Ti5RhSb2 (101) (space group I4/mcm) (Ti-terminated, with Sb beneath) was studied in r2SCAN, where its E_vac − E_F equals 3.91 eV.
PdP3 (100) (space group Im-3) (P-terminated, with P and Pd beneath) was studied in r2SCAN, where its E_vac − E_F equals 5.60 eV.